Calculated properties

Formula & Space group & Case & Method & Remark & Result \\
\hline
monoclinic ZrO$_{2}$ & - & N–Y complex (N$_\text{O}$–Y$_\text{Zr}$) & HSE06 hybrid DFT & - & metastable (0/-) defect level above the top of the valence band 2.25 eV; metastable (0/-) defect level below the bottom of the conduction band 2.95 eV; metastable (-/2-) defect level above the top of the valence band 1.85 eV; metastable (-/2-) defect level below the bottom of the conduction band 3.36 eV \\
melilite-type Ba$_{2}$MgSi$_{2}$O$_{7}$ & - & K-on-Ba substitution & HSE06 hybrid DFT & further charges may be stable & (0/-) defect level above the top of the valence band 0.63 eV; (0/-) defect level below the bottom of the conduction band 5.64 eV \\
C17H17ClN2O3 & P-1 & self-trapped electron & r2SCAN+rVV10 & - & energy gain of the trapped state over the delocalized state 0.84 eV; depth of the level below the bottom of the conduction band 2.14 eV; distortion energy E$_{dist}$ 1.30 eV \\
monoclinic Mn$_{3}$O(PO$_{4}$)$_{3}$ & P2$_{1}$/m, monoclinic & - & r2SCAN meta-GGA & - & cell volume per atom 11.8 Å3/atom \\
clinoenstatite (MgSiO$_{3}$) & - & N-on-O substitution, site 4e at 0.39 0.22 0.51 & HSE06 hybrid DFT & - & ZPL energy for electron capture by the 0 charge state 4.01 eV; Franck–Condon relaxation energy on electron trapping by the 0 charge state 1.38 eV; mean energy of the phonons coupled to electron capture by a center of charge 0 89 meV; lower-bound Huang-Rhys factor for capture of an electron by the defect with charge 0 15.5; classical electron capture barrier for charge state 0 1.26 eV; E$_{em}$ (radiative e⁻ capture, initial charge 0) 2.63 eV \\
orthorhombic Ba$_{2}$BiInSe$_{5}$ & Cmc2$_{1}$, orthorhombic & K-on-Ba substitution, site 4a at 0 0.13 0.37, in the growth that favours it most & r2SCAN+rVV10 with HSE06 band edges & further charges may be stable & defect formation energy at mid-gap 0.08 eV \\
orthorhombic Ba$_{2}$CaF$_{6}$ & Immm, orthorhombic & La-on-Ca substitution, in the growth that favours it most & r2SCAN with HSE06 band edges & further charges may be stable & defect formation energy ΔH$_{D}$,q (q = +1, E$_{F}$ = E$_{V}$) -7.30 eV \\
orthorhombic LaCuHf$_{2}$N$_{4}$ & Cmcm, orthorhombic & Mg-on-La substitution & HSE06 hybrid DFT & further charges may be stable & (0/-) defect level above the top of the valence band 0.15 eV; (0/-) defect level below the bottom of the conduction band 0.86 eV \\
CaGa2O4 & Pna21 & Ni on Ga's site, site 4a at 0.15 0.24 0.35 & r2SCAN with HSE06 band edges & further charges may be stable & (+/0) defect level above the top of the valence band 1.19 eV; (+/0) defect level below the bottom of the conduction band 3.68 eV; (0/-) defect level above the top of the valence band 2.92 eV; (0/-) defect level below the bottom of the conduction band 1.96 eV \\
HfSiO$_{4}$ & - & Au$_\text{i}$ migration, zircon-type, q = -1 & HSE06 hybrid DFT & this method missed its lab check & activation energy for migration along [0 0 1] 0.54 eV \\
monoclinic Y$_{2}$Cr$_{2}$Si$_{2}$C(001) surface & C2/m, monoclinic & terminated by Si over Y & r2SCAN meta-GGA & - & half the trace of the surface stress tensor (tensile positive) 1.7 N/m \\
HgCd3Se4 & Pmn21 & Se vacancy, site 2a at 0 0.83 0.13 & r2SCAN+rVV10 with HSE06 band edges & further charges may be stable & (2+/0) defect level above the top of the valence band 0.57 eV; (2+/0) defect level below the bottom of the conduction band 0.57 eV \\
Cr$_{0.75}$Zn$_{0.25}$Pt$_{3}$ & Pm$\bar{3}$m, cubic & random-alloy phase & r2SCAN meta-GGA & - & mixing energy -5.8 meV per atom; mixing enthalpy interaction parameter -0.124 eV per shared site; density 17.96 g cm⁻³; volume expansion relative to Vegard's rule 0.0 % \\
cubic Cs$_{2}$GeCl$_{6}$ & Fm$\bar{3}$m, cubic & Ge interstitial & HSE06 hybrid DFT & further charges may be stable & (4+/2+) defect level above the top of the valence band 1.97 eV; (4+/2+) defect level below the bottom of the conduction band 1.50 eV; (2+/0) defect level above the top of the valence band 2.62 eV; (2+/0) defect level below the bottom of the conduction band 0.84 eV \\
tetragonal Cu$_{2}$BeSiS$_{4}$ & I$\bar{4}$2m, tetragonal & F-on-S substitution, in the growth that favours it most & r2SCAN with HSE06 band edges & - & defect formation energy at mid-gap 1.75 eV \\
rock salt HgSe & Fm$\bar{3}$m, cubic & - & r2SCAN meta-GGA & - & Fermi-level DOS including spin-orbit effects 0.58 per eV per atom \\